* Br2H2U (space group C2/m, monoclinic): r2SCAN+rVV10 shifted to the HSE06 gap static refractive index n(0) 2.29, high-frequency dielectric constant ε<sub>∞</sub> 5.26, index of refraction at 589 nm 2.43, Δn (long-wavelength limit) 0.180, birefringence Δn at 589 nm 0.288, photon energy at which the direct absorption coefficient reaches 1 μm⁻¹ 2.71 eV